{"formula": "Cd2SO4", "sg": "P2/c, no. 13", "xc": "PBEsol", "calculated band gap [eV]": 1.6}
{"formula": "CrTiHfN3", "sg": "Imm2, no. 44", "xc": "rSCAN", "calculated band gap [eV]": 0.0}